Calculated properties

[RPBE//rev-vdW-DF2] CH3CHI on Ir(111) with 2.9 preadsorbed CH2CHCH2 per nm², 1.03 nm² of surface per periodic cell (remark: the same calculation in rev-vdW-DF2 missed its lab check on clean surfaces): E_f [CH4(g)/HI(g)/H2(g) reference] = 2.90 eV
[optB88-vdW//rev-vdW-DF2] NiCp adsorbed on Ni/Si-terminated NiSi(111) precovered with 10.4 O per nm², 1.16 nm² of surface per periodic cell (remark: the same calculation in rev-vdW-DF2 missed its lab check on clean surfaces; the layer has a lower arrangement that the search missed; the search may have missed a lower arrangement of the layer; may include a further rebuilding of the surface): reaction energy of formation from solid nickel, gaseous CH4 and gaseous H2 = 4.91 eV, weakening of adsorption relative to the clean surface (positive if weaker) = 0.84 eV
[RPBE//rev-vdW-DF2] SiH2Cl adsorbed on the N(CH3)2-precovered Si-terminated Mo3Si(110) surface (3.7 N(CH3)2/nm²), 1.35 nm² of surface per periodic cell (remark: the same calculation in rev-vdW-DF2 missed its lab check on clean surfaces; the layer rearranges into a higher form than its reference, and a lower one may exist; the search may have missed a lower arrangement of the layer): E_f [SiH4(g)/HCl(g)/H2(g) reference] = -0.89 eV, weakening of adsorption relative to the clean surface (positive if weaker) = 0.46 eV
[optB88-vdW//rev-vdW-DF2] CH3CH2O on EtCp-precovered Rh(111) (1.9 EtCp/nm²), 1.57 nm² of surface per periodic cell (remark: the same calculation in rev-vdW-DF2 missed its lab check on clean surfaces): E_f [CH4(g)/H2O(g)/H2(g) reference] = 1.28 eV
[RPBE//rev-vdW-DF2] H(ads) on tetragonal WSi2(112) with Si termination and 7.2 F(ads) per nm² already present, 1.24 nm² of surface per periodic cell (remark: the same calculation in rev-vdW-DF2 missed its lab check on clean surfaces; the surface itself rearranges; may include a further rebuilding of the surface): E_f [reference species: H2(g)] = -0.16 eV, weakening of adsorption relative to the clean surface (positive if weaker) = 0.36 eV
[DFT (r2SCAN)] interstitial H atom in the vicinity of the a-ZrO2/a-Al2O3 interface, distance to interface 2 = 5.8 Å, in a-ZrO2, CN(O) = 1 at q = +1, CN(Zr) = 2 at q = -1, EF - E_VBM(a-ZrO2) = 0, μ referenced to H2 molecules (remark: one site in one model; the H stays a proton, with its electrons on the stack's own atoms; not checked against measurements): E^f (q = 0) = 1.37 eV
[hybrid DFT (HSE06)] V_O near the a-La2O3/a-SiO2 interface, site in the amorphous SiO2 film, 3.3 Å off interface 2, CN = 2 (Si), electron chemical potential at the a-La2O3 VBM, with respect to O2 molecules (remark: one site in one model; a nearby site is lower; a lower state of another sort isn't counted; not checked against measurements): E^f (q = +2) = 2.77 eV
[RPBE//rev-vdW-DF2] SiH3SiH2* on Ru(0001) bearing 3.1 pre-adsorbed N,N′-dimethylacetamidinate (Me-amd) ligands per nm², 1.59 nm² cell, Me-amd: N,N'-dimethylacetamidinate (remark: the same calculation in rev-vdW-DF2 missed its lab check on clean surfaces; an adsorbate has partly split): formation energy relative to SiH4(g) and H2(g) = -1.00 eV
[rev-vdW-DF2] AlH2* on Al/Ru-terminated RuAl(110) (remark: this method missed its lab check): E_form (ref. Al(s), H2(g)) = -1.81 eV
[rev-vdW-DF2] Al(C2H5)Cl adsorbed on Al/Cu-terminated η2-CuAl (001) (b < c < a axis convention) (remark: this method missed its lab check): reaction energy to form it from solid aluminum and gaseous CH4, HCl and H2 = -0.89 eV
[hybrid DFT (HSE06)] H interstitial defect in the vicinity of the nitrided SiO2/4H-SiC{0001} polar-face interface, 0.2 Å into the amorphous SiO2 from interface 2, the C face, (000-1), of 4H-SiC against nitrided SiO2, bonded to 1 N at charge +1, bonded to 1 C at charge -1, Fermi level at the VBM of 4H-SiC, against H2 molecules (remark: one site in one model; not checked against measurements): E^f (q = +1) = -1.64 eV
[optB88-vdW//rev-vdW-DF2] cyclo[C(O)CCHCH2CHCCH2CH2]* on Pt(111) (remark: the same calculation in rev-vdW-DF2 missed its lab check): E_f [H2O(g)/CH4(g)/H2(g) reference] = 7.71 eV
[hybrid DFT (HSE06)] near-interface O vacancy in HfO2/GaAs(110), 4.2 Å into the amorphous HfO2 from interface 1, the upper (110) face of GaAs against HfO2, at a site bonded to 4 Hf, Fermi level at the VBM of GaAs, against O2 molecules (remark: one site in one model; not checked against measurements): E^f (q = -2) = 9.45 eV
[hybrid DFT (HSE06)] oxygen vacancy near the a-SiO2/β-Ga2O3(010) interface, 4.3 Å into the amorphous SiO2 from interface 1, at a site bonded to 2 Si, Fermi level at the VBM of β-Ga2O3, against O2 molecules (remark: one site in one model; not checked against measurements): E^f (q = +1) = 3.73 eV, E^f (q = 0) = 5.01 eV
[rev-vdW-DF2] CHCHCCHCH(ads) on NiAl(100) with Al termination (remark: this method missed its lab check): formation energy relative to CH4(g) and H2(g) = 3.69 eV
[rev-vdW-DF2] CH2CHCC adsorbed on the (131) surface of C54-phase TiSi2 with mixed Si/Ti termination (lattice parameters a < b < c) (remark: this method missed its lab check): formation energy relative to CH4(g) and H2(g) = 3.91 eV
[DD-PBE0] interstitial Cl in amorphous InGaZnO4 (cooled at 270 K/ps), at a site where it rests at charge -1 as a chloride ion, with Cl bonded to Zn at 2.38 Å, Zn at 2.40 Å, In at 2.75 Å, Fermi level at the conduction band minimum, against ½Cl2 (remark: a learned potential made the glass; not checked against measurements; one site in one model): defect formation energy E^f[X^q] for q = -1 = -1.41 eV
[RPBE//rev-vdW-DF2] Ru(cyclo[CCHCHCHCH]) adsorbed on Ru/Si-terminated CsCl-type RuSi(110) precovered with 14.4 Si per nm², 0.97 nm² of surface per periodic cell (remark: the same calculation in rev-vdW-DF2 missed its lab check on clean surfaces; the surface itself rearranges; the layer rearranges into a higher form than its reference, and a lower one may exist; an adsorbed state may be short-lived): reaction energy of formation from solid ruthenium, gaseous CH4 and gaseous H2 = 6.33 eV, weakening of adsorption relative to the clean surface (positive if weaker) = -1.25 eV
[rev-vdW-DF2] Mo(C6H6) adsorbed on Mo(110) with an O precoverage of 11.4 nm⁻², 1.75 nm² of surface per periodic cell (remark: this method missed its lab check on clean surfaces; the layer rearranges into a higher form than its reference, and a lower one may exist; the layer has a lower arrangement that the search missed): reaction energy of formation from solid molybdenum, gaseous CH4 and gaseous H2 = 6.08 eV
[DFT (r2SCAN)] one added water molecule (whole or as two hydroxyls) in amorphous Ga-Zn oxide (Ga:Zn = 5:1), at a site beside a void where it rests at charge 0 as a whole molecule, with O bonded to Ga at 2.05 Å, Fermi level at the conduction band minimum, against water vapour (remark: a learned potential made the glass; not checked against measurements, and a related check on crystals missed; without dispersion; one site in one model; includes a lasting rearrangement of the glass): defect formation energy E^f[X^q] for q = 0 = -0.57 eV
[r²SCAN+rVV10//rev-vdW-DF2] CF2C(O)CHC(CF)O adsorbed on Al/Cu-terminated θ-CuAl2(101) (remark: the same calculation in rev-vdW-DF2 missed its lab check): formation energy ΔEf with respect to gaseous H2O, CH4, HF and H2 = 8.76 eV
[HISS] Sn-on-Ga substitutional defect near the amorphous HfO2/amorphous InGa3Zn2O8 heterointerface, 1.4 Å into the amorphous InGa3Zn2O8 from interface 1, at a site bonded to 5 O, Fermi level at the VBM of amorphous InGa3Zn2O8, against grey Sn and α-Ga (remark: one site in one model; includes a wider rearrangement of the stack; a lower state of another sort isn't counted; not converged with the cell's size; a hybrid's energy for a metal is a doubtful reference; not checked against measurements): E^f (q = +1) = -2.37 eV
[r²SCAN+rVV10//rev-vdW-DF2] CH2C(C)CH2 adsorbed on Al-terminated Ni2Al3(10-11) (remark: the same calculation in rev-vdW-DF2 missed its lab check): formation energy relative to CH4(g) and H2(g) = 3.74 eV
[rev-vdW-DF2] SiHI2 adsorbed on Ni-terminated δ-Ni2Si(100) (axes b < a < c) precovered with 22.9 Ni per nm², 1.05 nm² cell (remark: this method missed its lab check on clean surfaces; an adsorbed state may be short-lived): E_f [HI(g)/SiH4(g)/H2(g) reference] = -4.23 eV